Computed values

Q: What does HSE give for Cl incorporated on the S sublattice (site 1 of 2) in Ag2Al2S3Se [C2, #5] (1-in-12 replacement)?
A: The calculated widest gap in the density of states around E_F is 2.496 eV and the calculated highest occupied to lowest unoccupied eigenvalue gap is 0.000 eV.

Task: estimate the LDA result for a neutral Ti vacancy defect (site 1 of 2) in Si8Ti3W [C222, #21] (24-atom supercell, referenced to the pure elements) (remark: doubtful: it includes the strain energy of another functional's geometry).
Answer: formation enthalpy 3.7 eV

Task: estimate the GGA-PBEsol result for a neutral Y antisite on the Au site in Au2RhY [I4/mmm, #139] (36-atom supercell, referenced to the pure elements).
Answer: formation enthalpy -0.1 eV

Q: What does r²SCAN give for the (110) surface of Mg2RhAu [P4/mmm] (6.9 Å film)?
A: The electronic DOS in a window of about ±0.2 eV centered on the Fermi energy is 0.409 states/eV per atom.